Computed values

- S substituting for Si at the coincidence interface of tetragonal MoSi2(110) with Si-terminated 3C-SiC(111), one solute atom per 0.71 nm², matched at 4:9 surface cells, rotated by 0.1°, SiC strained by -2% and -2.3%: r2SCAN meta-GGA (remark: not checked against measurements; an idealized interface, with no sites tried inside the SiC) segregation energy from a substitutional site in bulk MoSi2 (negative if bound) (most stable site) -2.03 eV
- S on the Si site at the (103)[010] symmetric tilt grain boundary in C11b MoSi$_{2}$, area per solute atom of 0.99 nm²: r2SCAN meta-GGA (remark: not checked against measurements) segregation energy from a substitutional site in bulk MoSi2 (negative if bound) (most stable site) -0.27 eV
- S substituting for Mo at the coincidence interface of tetragonal MoSi2(110) with N-terminated WC-type TaN(0001), one solute atom per 0.71 nm², matched at 4:9 surface cells, rotated by 0.1°, TaN strained by 2.8% and 2.5%: r2SCAN meta-GGA (remark: not checked against measurements; an idealized interface, with no sites tried inside the TaN) segregation energy from a substitutional site in bulk MoSi2 (negative if bound) (most stable site) -4.74 eV
- Mn substituting for Mo at the coincidence interface of tetragonal MoSi2(110) with N-terminated TiN(111), substituting on the most open Mo site, one solute atom per 0.71 nm², matched at 4:9 surface cells, rotated by 0.1°, TiN strained by 0.9% and 0.6%: r2SCAN meta-GGA (remark: not checked against measurements; an idealized interface, with no sites tried inside the TiN) segregation energy from a substitutional site in bulk MoSi2 (negative if bound) -0.30 eV